First-principles data

Calculations on a bismuth-on-titanium substitution (site 1 of 2) in La₂Ti₂SiO₉ (space group C2/m, monoclinic) (1 in 4) with r2SCANh (remark: doubtful: a missing or small moment may come from starting with too little spin, or none) yield a calculated width of the largest electronic gap close to EF of 1.633 eV, a calculated HOMO-LUMO gap of 0.000 eV, a total magnetization of the cell of 0.000 μB and a maximum local spin moment of 0.000 μB. With HSE03+SOC, we obtain for a lead-on-tin substitution in stannite Ag₂CdSnS₄ (1 in 4) a calculated width of the largest electronic gap close to EF of 0.836 eV and a calculated HOMO-LUMO gap of 0.836 eV. Calculations on an arsenic-on-bismuth substitution in Li₂Ba₂SbBi (space group P6̄m2, hexagonal) (1 in 4) with DD-RSH-CAM yield a calculated width of the largest electronic gap close to EF of 1.241 eV and a calculated HOMO-LUMO gap of 1.241 eV. Calculations on Na₄MgSi₂Se₆ (space group C2, monoclinic) with DD-r2SCANH yield a calculated width of the largest electronic gap close to EF of 4.535 eV and a calculated HOMO-LUMO gap of 4.535 eV. In the lab, it shows a band gap of 2.85 eV (monoclinic). With HSE06, we obtain for Ga₃Al₄N₇ (space group R3m, rhombohedral) a calculated width of the largest electronic gap close to EF of 4.158 eV and a calculated HOMO-LUMO gap of 4.158 eV. With LDA, we obtain for RbGaH2 (space group Pnma) a calculated width of the largest electronic gap close to EF of 1.183 eV and a calculated HOMO-LUMO gap of 1.183 eV. With HSE06, we obtain for In substituting for Pb in BaPbHf2O6 (space group Amm2) (1 in 4) a calculated width of the largest electronic gap close to EF of 1.710 eV, a calculated HOMO-LUMO gap of 1.576 eV, a total magnetization of the cell of 1 μB and a maximum local spin moment of 0.237 μB. Calculations on Mg2SiO4 (space group P-3m1) with SOGGA yield a calculated width of the largest electronic gap close to EF of 4.651 eV and a calculated HOMO-LUMO gap of 4.651 eV. Experiment gives Mg2SiO4 (forsterite, Pnma) a band gap of 8.4 eV (single crystal). Calculations on Ni substituting for Bi in tetragonal scheelite BiVO4 (space group I41/a) (1 in 4) with HSE06 (remark: doubtful: the moment doesn't fit the electron count, so bands are partly filled on this k-mesh) yield a calculated width of the largest electronic gap close to EF of 2.919 eV, a calculated HOMO-LUMO gap of 0.000 eV, a total magnetization of the cell of 2.25 μB and a maximum local spin moment of 1.738 μB. With PBEsol, we obtain for Nb substituting for Zn in chalcopyrite ZnSiAs2 (space group I-42d) (1 in 10) (remark: doubtful) a calculated width of the largest electronic gap close to EF of 0.505 eV. Experimentally, undoped ZnSiAs2 (chalcopyrite, I-42d) has a band gap of 1.74 eV (298 K, pseudodirect). Calculations on a neutral tin vacancy defect (site 3 of 3) in MgSn₃Zn₂O₆ (space group Cm, monoclinic) (24-atom cell) with HSE06+D3(BJ) yield a calculated width of the largest electronic gap close to EF of 1.873 eV and a calculated HOMO-LUMO gap of 1.044 eV. With HSE06, we obtain for Ge substituting for Sn in SrSnTeO6 (space group P312) (1 in 6) a calculated width of the largest electronic gap close to EF of 4.617 eV and a calculated HOMO-LUMO gap of 4.617 eV.